DFT results

La10Sn4O3 (I4/mmm, #139) by optB88-vdW => density of states within about 0.4 eV of the Fermi level 0.895 states/eV per atom
La8PtAu2 (110) surface (C2/m, #12), 10.0 Å film by HSE12s => density of states within about 0.2 eV of the Fermi level 1.146 states/eV per atom
Mn2Fe (C2/m) by MEAM (force field) => volume 12.2 Å³ per atom
Ga7P6As (R3m, #160), substitutional Ge on the Ga site (site 6 of 7), 1 in 21 by vdW-DF-C09 (remark: doubtful: it includes the strain energy of another functional's geometry) => substitution energy 1.60 eV
Mg6Pd2Cu (P-3m1, #164) by EAM (force field) => elastic constant C11 107.6 GPa, elastic constant C12 47.41 GPa, elastic constant C13 30.73 GPa, elastic constant C33 104.5 GPa, elastic constant C44 15.38 GPa
Ag2Cu2TeO6 (010) surface (C2/m, #12), 8.8 Å film by HSE06 (remark: not the ground state) => ionization potential 5.95 eV
Fr2TlAlF6 (110) surface (Fm-3m, #225), 9.6 Å film by PBEsol => ionization potential 6.62 eV
BaLaSi2 (100) surface (Cmcm, #63), 11.4 Å film by r2SCAN => density of states within about 0.2 eV of the Fermi level 0.683 states/eV per atom
Hf4S4SeTe3 (P1) by HSE06+D3(BJ) (remark: doubtful: the average over energy may be far from the value at the Fermi level itself, and can even change the other way) => density of states within about 0.4 eV of the Fermi level 0.099 states/eV per atom
ordered Hg0.2Zn0.8S0.6Te0.4 (Cm, #8) by HSE06 => volume 24.3 Å³ per atom
Cu3SbS4 (P-43m, #215), substitutional Mg on the Cu site, 1 in 12 by r2SCAN => lattice constant a 5.411 Å, mean distance from the doped site to its 4 nearest neighbours 2.440 Å, change in volume per atom 2.124 %
HfMoO4 (I41/amd), (110) surface, 7.0 Å film by HSE06 (remark: doubtful: two programs disagree under PBEsol) => net magnetic moment 0.33 μB per atom